## amorphous InGaZnO4, O atom (neighbours Ga at 2.00 Å (which has 6 O), In at 2.17 Å (4 O), In at 2.21 Å (5 O), Ga at 2.23 Å (4 O); 2.57 Å from the defect) at an O vacancy holding one H (charge +1; as H on metal; the missing O was bonded to 2 In and 1 Ga; nearest metals Ga at 1.9 Å, In at 2.1 Å, In at 2.7 Å, In at 3.5 Å and In at 3.6 Å)
LAK on r²SCAN geometries results
remark: such values missed their lab check; a learned potential made the glass
quadrupole coupling C_Q of ¹⁷O: 3.34 MHz
field-gradient asymmetry η: 0.37

## am-Ga2O3, O atom (bonded to 3 Ga at 1.80 to 2.04 Å), melt-quench model no. 3, without defects
r²SCAN with semicore states results
remark: such values missed their lab check; a learned potential made the glass
quadrupole coupling C_Q of ¹⁷O: 5.59 MHz

## In-Zn-O in the amorphous phase (In:Zn at. ratio 1:3), O atom (bonded to 2 In and 2 Zn; 3.42 Å from the defect) at an O vacancy (charge +2; the missing O was bonded to 2 In and 1 Zn; nearest metals In at 2.3 Å, Zn at 2.3 Å, In at 2.7 Å, Zn at 2.8 Å and Zn at 2.9 Å)
HSE06 on r²SCAN geometries results
remark: such values missed their lab check; a learned potential made the glass
quadrupole coupling C_Q of ¹⁷O: 3.63 MHz

## amorphous In-Ga-Zn oxide (In:Ga:Zn = 1:2:1), O atom (bonded to 1 In and 3 Zn; 2.95 Å from the defect) at interstitial H (charge -1; as a hydroxyl; nearest metals Zn at 2.3 Å, Zn at 2.4 Å, Ga at 2.5 Å, In at 2.7 Å and In at 3.0 Å)
LAK on r²SCAN geometries results
remark: such values missed their lab check; a learned potential made the glass; metals trap two of the electrons, and in HSE06 such forms are almost never as stable as charge +1
quadrupole coupling C_Q of ¹⁷O: -1.53 MHz

## a-In–Ga–Zn–O with cation ratio In:Ga:Zn = 4:2:3, O atom (neighbours Ga at 1.90 Å (which has 4 O), Ga at 1.99 Å (4 O), In at 2.19 Å (5 O), In at 2.54 Å (5 O); 2.11 Å from the defect) at an O vacancy (charge +2; the missing O was bonded to 3 In; nearest metals In at 2.3 Å, In at 2.4 Å, In at 2.7 Å, Ga at 3.0 Å and Zn at 3.1 Å)
LAK on r²SCAN geometries results
remark: such values missed their lab check; a learned potential made the glass; includes a lasting rearrangement of the glass; the sign means little, as η is near 1
quadrupole coupling C_Q of ¹⁷O: -2.89 MHz
field-gradient asymmetry η: 0.76

## In-Zn-O in the amorphous phase (In:Zn at. ratio 1:1), O atom (bonded to 4 In at 2.12 to 2.28 Å), melt-quench model no. 4, without defects
r²SCAN with semicore states results
remark: such values missed their lab check; a learned potential made the glass
quadrupole coupling C_Q of ¹⁷O: 1.42 MHz

## amorphous In-Ga-Zn oxide (In:Ga:Zn = 1:3:6), O atom (bonded to 1 In and 2 Zn; 3.24 Å from the defect) at an O vacancy holding one H (charge +1; as H on metal; the missing O was bonded to 1 Ga and 2 Zn; nearest metals Ga at 1.8 Å, Zn at 1.9 Å, Zn at 2.3 Å, Zn at 2.6 Å and Ga at 3.3 Å)
LAK on r²SCAN geometries results
remark: such values missed their lab check; a learned potential made the glass
quadrupole coupling C_Q of ¹⁷O: 3.86 MHz

## a-In–Ga–Zn–O with cation ratio In:Ga:Zn = 2:1:1, O atom (bonded to 1 In, 1 Ga and 2 Zn; 3.38 Å from the defect) at an O vacancy (charge 0; the missing O was bonded to 2 In and 1 Ga; nearest metals Ga at 1.6 Å, In at 1.9 Å, In at 2.6 Å, Zn at 2.7 Å and Zn at 2.9 Å)
r2SCAN meta-GGA results
remark: such values missed their lab check; a learned potential made the glass
quadrupole coupling C_Q of ¹⁷O: -3.89 MHz
field-gradient asymmetry η: 0.36

## amorphous Ga-Zn oxide (Ga:Zn = 2:1), O atom (bonded to 3 Ga at 1.80 to 2.17 Å), defect-free, quenched sample 1
r²SCAN with semicore states results
remark: such values missed their lab check; a learned potential made the glass
quadrupole coupling C_Q of ¹⁷O: 5.37 MHz

## a-In–Ga–Zn–O with cation ratio In:Ga:Zn = 1:1:2, O atom (bonded to 2 In and 1 Zn; to 2 In and 2 Zn without the defect; 2.80 Å from the defect) at an O vacancy holding two H (charge 0; as two H on metals; the missing O was bonded to 1 In, 1 Ga and 2 Zn; nearest metals In at 1.9 Å, Zn at 2.4 Å, Zn at 2.4 Å, Ga at 2.7 Å and Zn at 3.4 Å)
r2SCAN meta-GGA results
remark: such values missed their lab check; a learned potential made the glass; includes a lasting rearrangement of the glass
quadrupole coupling C_Q of ¹⁷O: 3.48 MHz
field-gradient asymmetry η: 0.89

## amorphous In-Ga-Zn oxide (In:Ga:Zn = 3:1:1), O atom (bonded to 3 In and 1 Ga; 3.16 Å from the defect) at an O vacancy (charge +2; the missing O was bonded to 2 In and 1 Ga; nearest metals Ga at 1.9 Å, In at 2.2 Å, In at 2.2 Å, In at 3.4 Å and In at 3.8 Å)
r2SCAN meta-GGA results
remark: such values missed their lab check; a learned potential made the glass; includes a lasting rearrangement of the glass
quadrupole coupling C_Q of ¹⁷O: -1.59 MHz
field-gradient asymmetry η: 0.66

## a-In–Ga–Zn–O with cation ratio In:Ga:Zn = 10:1:1, O atom (bonded to 3 In and 1 Zn at 2.08 to 2.21 Å), melt-quench model no. 2, without defects
r2SCAN meta-GGA results
remark: such values missed their lab check; a learned potential made the glass
quadrupole coupling C_Q of ¹⁷O: 2.78 MHz
field-gradient asymmetry η: 0.53

## In-Zn-O in the amorphous phase (In:Zn at. ratio 2:1), O atom (of a hydroxyl; neighbours In at 2.13 Å (which has 6 O), In at 2.22 Å (6 O); H at 0.991 Å; 0.99 Å from the defect) at interstitial H (charge -1; as a hydroxyl; nearest metals In at 2.6 Å, Zn at 2.7 Å, In at 2.7 Å, In at 2.7 Å and Zn at 2.8 Å)
r2SCAN meta-GGA results
remark: such values missed their lab check; a learned potential made the glass; it may ionize in a larger cell; metals trap two of the electrons, and in HSE06 such forms are almost never as stable as charge +1
quadrupole coupling C_Q of ¹⁷O: -4.65 MHz
field-gradient asymmetry η: 0.27

## a-In–Ga–Zn–O with cation ratio In:Ga:Zn = 3:2:1, O atom (bonded to 2 In and 1 Ga at 1.83 to 2.20 Å), melt-quench model no. 2, without defects
HSE06 on r²SCAN geometries results
remark: such values missed their lab check; a learned potential made the glass
quadrupole coupling C_Q of ¹⁷O: 5.23 MHz

## a-In–Ga–Zn–O with cation ratio In:Ga:Zn = 1:3:2, O atom (bonded to 2 Ga and 2 Zn at 1.89 to 2.25 Å), melt-quench model no. 4, without defects
r2SCAN meta-GGA results
remark: such values missed their lab check; a learned potential made the glass
quadrupole coupling C_Q of ¹⁷O: -2.40 MHz
field-gradient asymmetry η: 0.40

## In-Ga-O in the amorphous phase (In:Ga at. ratio 1:2), O atom (bonded to 3 In and 1 Ga; 3.63 Å from the defect) at interstitial H (charge +1; as a hydroxyl; nearest metals Ga at 2.4 Å, Ga at 2.5 Å, In at 2.6 Å, In at 2.9 Å and In at 3.1 Å)
LAK on r²SCAN geometries results
remark: such values missed their lab check; a learned potential made the glass
quadrupole coupling C_Q of ¹⁷O: 2.61 MHz